* low-density non-crystalline InGaZnO$_4$ (mass density 4.75 g/cm³), 24 Zn atoms, defect-free, quenched sample 2: DFT (r2SCAN) (remark: not checked against measurements; a learned potential made the glass) initial-state σ(ΔE$_B$) of Zn 1s across atoms 0.39 eV, initial-state min(E$_B$) − ⟨E$_B$⟩ for Zn 1s -0.67 eV, highest initial-state Zn 1s binding energy minus the mean for the same atoms 0.91 eV